Computed values

Within PW91, Be4Te3Se (P-43m, No. 215) (remark: doubtful: it includes the strain energy of another functional's geometry) is found to have a mixing energy relative to BeTe and BeSe in the F-43m structure of 26.96 meV/atom.
Be4TeSe3 (P-43m) was studied in PET-MAD-S 1.6+D3(BJ) (machine-learned potential), where its mixing energy relative to BeTe and BeSe in the F-43m structure equals 31.80 meV/atom.